DFT results

r2SCAN+rVV10 predicts that the band of the symmetric Ru-C stretch of C bonded to O and Ru (one mode per cell) at the reacting site before the step O-Ru(C5H5)(CO)2* + H2O → O-Ru(OH)(CO)2* + CpH (earlier: RuCpEt(CO)2 binds at O-H and loses Et as C2H6) on α-cristobalite SiO<sub>2</sub>(101) slab bearing 4.9 single silanols (≡Si-OH) per square nanometer of surface (cell area 1.6 nm²) (remark: less sure, as it couples to atoms that were held) has a fraction of the band's vibrational character from the assigned motion of 79 %.